First-principles data

| compound | case | theory | tantalum–iodine distance for the bond that the reaction cleaves [Å] | MBO of the Ta–I bond that breaks in the reaction | aluminum–hydrogen distance for the bond that the reaction cleaves [Å] | MBO of the Al–H bond that breaks in the reaction | r_Ta–H (bond formed during the reaction) [Å] | MBO(Ta–H) for the bond formed during the reaction |
|---|---|---|---|---|---|---|---|---|
| TaHI4 + AlH3 → TaH2I3 + AlH2I ligand-exchange transition state in the gas phase | S = 0 pathway, step 2 of 2 | ωB97X-D3(BJ) | 2.83 | 0.70 | 2.11 | 0.15 | 1.75 | 0.75 |